When an In atom (bonded to 5 O; 3.05 Å from the defect) at an O vacancy (charge +2; the missing O was bonded to 1 In, 1 Ga and 1 Zn; nearest metals In at 2.3 Å, Zn at 2.4 Å, Ga at 2.8 Å, In at 3.1 Å and Ga at 3.4 Å) in amorphous InGaZnO4 of low density (5.24 g/cm³) is calculated with r²SCAN (remark: not checked against measurements; a learned potential made the glass; without the cell's charged background, about 0.2 eV higher per unit of positive charge; with the core hole its sign may differ), the In 1s binding energy shift in the initial-state approximation, relative to the In mean in the pristine film is 0.14 eV and the change in the atom's initial-state In 1s binding energy on introducing the defect is 0.18 eV.